Simulation summary

Compound & Space group & System & Functional & Remark & Result \\
\hline
orthorhombic Pb5SSe2Te2 & Immm & neutral Se-on-Pb antisite (next to 2 S and 4 Te), relative to the pure elements, supercell of 30 atoms & MACE-MPA-0 (machine-learned potential) & - & E_f 1.57 eV \\
cubic VZn7 & Fm-3m & Cr incorporated on the vanadium sublattice, 1-in-4 replacement & r²SCAN & doubtful & cell length a 7.686 angstrom; mean dopant–neighbour distance over the 12 closest atoms 2.714 angstrom \\
(001) cubic CaInF6 surface & Fm-3m & 4.3 Å thin film & PET-MAD-S 1.6 (machine-learned potential) & - & surface energy per unit area 0.43 J m-2 \\
Ti8Al & I4/mmm & (001) surface, 5.9 Å film & r²SCAN & - & mean nearest-neighbor separation 2.739 angstrom; distance between the top and bottom atomic planes of the slab 3.764 angstrom; minimum distance between any two atoms 2.721 angstrom \\
monoclinic InGa6As6Sb & Cm & - & HSE & - & theoretical widest band gap in the vicinity of the Fermi level 0.282 eV; theoretical HOMO-LUMO energy gap ΔEHL 0.282 eV \\
rhombohedral Ge3Te4 & R-3m & Co incorporated on the Ge sublattice (site 1 of 2), 1-in-12 replacement & HISS & - & mean density of states in a window of roughly ±0.4 eV centred on EF 0.372 states/eV per atom \\
monoclinic TiMoSe2Te2 & C2/m & - & vdW-DF2 & - & mean density of states in a window of roughly ±0.4 eV centred on EF 0.738 states/eV per atom \\
(010) monoclinic Zn5SSe2Te2 surface & Cm & 8.2 Å thin film & r²SCAN & - & surface energy per unit area 0.34 J m-2 \\
Hf2Ti2P5 & C2/m & - & r²SCAN & - & mean density of states in a window of roughly ±0.4 eV centred on EF 0.341 states/eV per atom; enthalpy of mixing ΔH_mix from the I4/m end members Ti4P5 and Hf4P5 21.46 meV per atom \\
scheelite-type barium tungsten oxide & - & Hf incorporated on the W sublattice, 1-in-8 replacement & GGA-PBEsol & - & energy of substitution 3.01 eV \\
(100) orthorhombic TaWMo surface & Fmm2 & 7.9 Å thin film & r²SCAN+rVV10 & - & mean density of states in a window of roughly ±0.2 eV centred on EF 0.944 states/eV per atom \\
trigonal Zr6CoSi2 & P31m & - & r²SCAN & - & mean density of states in a window of roughly ±0.4 eV centred on EF 0.999 states/eV per atom \\
(110) cubic MgAgP surface & F-43m & 8.6 Å thin film & r²SCAN & - & surface energy per unit area 0.76 J m-2 \\
Co3Ga4 & R-3m & (0001) surface, 19.2 Å film & GGA-PBEsol & - & theoretical band gap Eg 0.00 eV \\
tetragonal TiRu3Al2 & P4/mmm & neutral Ru-on-Al antisite, relative to the pure elements, supercell of 24 atoms & HSE & doubtful: it includes the strain energy of another functional's geometry & E_f 2.36 eV \\
Magnéli phase Ti6O11 & P-1 & F substituting for O (site 1 of 11), 1 in 22 & GGA-PBEsol & doubtful & energy of substitution 0.52 eV \\
trigonal Ga3Al5N7P & P3m1 & Si incorporated on the Al sublattice (site 2 of 5), 1-in-15 replacement & optB88-vdW & - & theoretical HOMO-LUMO energy gap ΔEHL 0.000 eV \\
(100) orthorhombic ZrTi2GeO8 surface & Cmm2 & 9.7 Å thin film & HSE & - & surface energy per unit area 0.86 J m-2 \\
(001) monoclinic SrFeN2 surface & P21/c & 12.3 Å thin film & PET-OMat-S (machine-learned potential) & - & surface energy per unit area 0.88 J m-2 \\
LiLa2RuO6 & C2/m & Re substituting for Ru, 1 in 4 & GGA-PBEsol & not the ground state & energy of substitution -2.51 eV \\
triclinic Cu2Co2Cl6IBr & P1 & - & MACE-MPA-0 (machine-learned potential) & - & formation energy per atom -0.61 eV per atom \\
Au2Ag7Sn3 & Amm2 & Al substituting for Sn (next to 6 Ag and 6 Sn), 1 in 9 & TM & - & mean density of states in a window of roughly ±0.4 eV centred on EF 0.307 states/eV per atom \\
monoclinic BaTa2Se2S4 & Cm & - & GGA-PBEsol & - & cell volume per atom 27.1 A^3/atom \\
(100) monoclinic Sr2ZnNAs surface & P21/m & 13.0 Å thin film & PBEsol+U & - & ionization potential (IP) 2.26 eV \\